Computed values

r²SCAN molecular dynamics run on F,H-passivated AlN(10-10) (1 F per outermost Al, 1 H per outermost N), recoil ejection of Al from the surface, aluminum at a depth of 2.45 Å from the slab's highest atom, attached through 4 Al–N bonds, recoiling perpendicularly outward, 0 K, 0.93 nm² cell (remark: not checked against measurements) finished: estimated outward kinetic energy Ek retained by the aluminum atom after ejection by a recoil of 23.61 eV = 1.26 eV, estimated outward kinetic energy Ek retained by the aluminum atom after ejection by a recoil of 24.86 eV = 2.79 eV